Computed values

r²SCAN+SOC gives the (110) face of intermetallic Ir3PtAl4 in No. 123 (4.1 Å slab) a theoretical band gap of 0.0 eV.